Computed values

Formula & Symmetry & System & Method & Result \\
\hline
HfAgCu4 & F-43m & - & DFT-r2SCAN & unit-cell parameter a 6.900 Å; ρ$_{calc}$ 10.93 g/cm³; avg. NN distance r$_{NN}$ 2.576 Å; mean interatomic distance between silver and its 16 nearest neighbouring atoms 2.892 Å \\
MnNi5P & P4/mmm & neutral Mn vacancy, 28-atom cell, from the pure elements & DFT-r2SCAN & E$_{form}$ 3.09 eV \\
SrLa$_{2}$InN & P2/m & gallium atom occupying an indium lattice site, on 1 of 6 sublattice sites & vdW-DF3-opt1 & density of states N(E) averaged over approximately E$_{F}$ ± 0.4 eV 0.638 states/eV per atom \\
NaCd$_{2}$InS$_{4}$ & I$\bar{4}$2m & - & r²SCAN+SOC & reciprocal of the direction-averaged inverse hole effective mass 0.526 mₑ \\
Ta$_{2}$W$_{3}$S$_{10}$ & P1 & bromine atom occupying a sulfur lattice site (site 10 of 10), on 1 of 20 sublattice sites & HISS & density of states N(E) averaged over approximately E$_{F}$ ± 0.4 eV 0.204 states/eV per atom \\
W2Mo7Pt3 & Pm & Hf substituting for Mo (site 3 of 4), 1 in 14 & DFT-HSE06 & density of states N(E) averaged over approximately E$_{F}$ ± 0.4 eV 0.646 states/eV per atom \\
WCo$_{2}$Pt(100) surface & I$\bar{4}$m2 & film thickness 3.7 Å & DFT-HSE06 & theoretical energy gap 0.00 eV \\
ordered Sc$_{0.75}$Al$_{0.25}$N & P$\bar{4}$3m & - & r²SCAN0 & ΔH$_{mix}$ relative to AlN (F$\bar{4}$3m) and ScN (F$\bar{4}$3m) 85.58 meV atom⁻¹ \\